DFT results

A nearest-neighbor O_i–Si_La pair in hexagonal La2O3 [P-3m1, #164] (charge +2, spin 1/2, about Cs symmetry, nucleus: Si with 4 O at 1.65 to 1.68 Å, part of the defect, 2.96 Å from the atom with the most spin) was studied in PBEsol on HSE06 geometries (remark: the isotropic part lacks core polarization), where its ²⁹Si Fermi contact term equals 1.64 MHz and its ²⁹Si anisotropic hyperfine parameter b (with A∥ = a + 2b) equals -0.39 MHz. Within r2SCAN on HSE06 geometries, a nearest-neighbor Sb_Si–S_Si pair in diamond cubic Si (charge 0, spin 1/2, about C3v symmetry, nucleus: Si with 4 Si at 2.35 to 2.37 Å, 3.75 Å from the atom with the most spin, mean of 6 alike) (remark: the cell is far too small for this state; the isotropic part lacks core polarization) is found to have a ²⁹Si Fermi contact term of -16.0 MHz and a ²⁹Si anisotropic hyperfine parameter b (with A∥ = a + 2b) of -0.82 MHz. A nearest-neighbor Ti_Si–S_C pair in 4H-SiC [P6_3mc, #186] (4H polytype, charge +1, spin 1/2, on the quasi-cubic site of C and the quasi-cubic site of Si, about Cs symmetry, nucleus: Si with 4 C at 1.83 to 1.91 Å, 3.23 Å from the atom with the most spin, mean of 2 alike) was studied in HSE06 (remark: not fully relaxed; the isotropic part lacks core polarization), where its ²⁹Si Fermi contact term equals -11.4 MHz and its ²⁹Si anisotropic hyperfine parameter b (with A∥ = a + 2b) equals -0.95 MHz. A nearest-neighbor Ga_Si–As_Si pair in α-quartz SiO2 (charge +1, spin 1/2, about C1 symmetry, nucleus: Si with 4 O at 1.60 to 1.63 Å, 3.85 Å from the atom with the most spin) was studied in PBEsol on HSE06 geometries (remark: HSE06, which gave the structure, may spread the hole too far; the isotropic part lacks core polarization), where its ²⁹Si Fermi contact term equals 4.26 MHz and its ²⁹Si anisotropic hyperfine parameter b (with A∥ = a + 2b) equals -0.35 MHz. Within DD-PBE0 on HSE06 geometries, Mn on Hf's site in HfSiO4 [I41/amd] (charge +2, spin 5/2, about Cs symmetry, nucleus: Si with 4 O at 1.60 to 1.64 Å, 3.51 Å from the atom with the most spin) (remark: the isotropic part lacks core polarization) is found to have a ²⁹Si Fermi contact term of 9.50 MHz and a ²⁹Si anisotropic hyperfine parameter b (with A∥ = a + 2b) of 0.35 MHz. A nearest-neighbor V_B–Si_B pair in h-BN [P6_3/mmc, #194] (at the measured lattice, charge -3, spin 1/2, about C1 symmetry, nucleus: Si with 3 N at 1.69 to 1.80 Å, part of the defect and with the most spin) was studied in PBEsol on HSE06 geometries (remark: the isotropic part lacks core polarization), where its ²⁹Si Fermi contact term equals -642 MHz and its ²⁹Si anisotropic hyperfine parameter b (with A∥ = a + 2b) equals -53.4 MHz. Within DD-PBE0 on HSE06 geometries, Cr on Si's site in Si2N2O [Cmc21] (charge 0, spin 1, about C1 symmetry, nucleus: Si with 1 O at 1.62 Å and 3 N at 1.71 to 1.73 Å, 3.14 Å from the atom with the most spin) (remark: the isotropic part lacks core polarization) is found to have a ²⁹Si Fermi contact term of -7.98 MHz and a ²⁹Si anisotropic hyperfine parameter b (with A∥ = a + 2b) of -0.91 MHz. Within DD-PBE0 on HSE06 geometries, a nearest-neighbor Si_Al–Ge_Al pair in wurtzite AlN [P6_3mc, #186] (charge -1, spin 1/2, about Cs symmetry, nucleus: Si with 4 N at 1.68 to 1.81 Å, part of the defect, 3.47 Å from the atom with the most spin) (remark: this charge is never the stable one; the isotropic part lacks core polarization) is found to have a ²⁹Si Fermi contact term of 0.74 MHz and a ²⁹Si anisotropic hyperfine parameter b (with A∥ = a + 2b) of -1.16 MHz. Ta on Si's site in zinc-blende SiGe [F-43m] (an ordered alloy, charge -1, spin 1, about Td symmetry, nucleus: Si with 4 Ge at 2.39 to 2.40 Å, 7.87 Å from the atom with the most spin, mean of 12 alike) was studied in DD-PBE0 on HSE06 geometries (remark: the isotropic part lacks core polarization), where its ²⁹Si Fermi contact term equals -1.97 MHz and its ²⁹Si anisotropic hyperfine parameter b (with A∥ = a + 2b) equals 0.08 MHz. A nearest-neighbor Si_N–Hf_Si pair in β-Si3N4 (charge 0, spin 1/2, on the N site with 3 Si at a mean 1.74 Å, about C1 symmetry, nucleus: Si with 4 N at 1.71 to 1.73 Å, 5.14 Å from the atom with the most spin) was studied in PBEsol on HSE06 geometries (remark: the isotropic part lacks core polarization), where its ²⁹Si Fermi contact term equals -11.3 MHz and its ²⁹Si anisotropic hyperfine parameter b (with A∥ = a + 2b) equals -0.81 MHz.